Calculated properties

HSEsol gives NbRu (space group Pmmn) a computed energy gap of 0.00 eV.